Computed values

Calculations on an O atom (bonded to 3 In and 1 Ga; 3.81 Å from the defect) at an O vacancy holding one H (charge -1; as H on metal; the missing O was bonded to 1 In and 3 Zn; nearest metals In at 1.4 Å, Zn at 2.2 Å, Zn at 2.4 Å, Zn at 3.0 Å and In at 3.2 Å) in InGaZnO4 (amorphous) with r2SCAN (remark: such values missed their lab check; a learned potential made the glass; metals trap two of the electrons, and in HSE06 such forms are almost never as stable as charge +1; includes a lasting rearrangement of the glass) yield a quadrupole coupling C_Q of ¹⁷O of -1.55 MHz and a field-gradient asymmetry η of 0.88.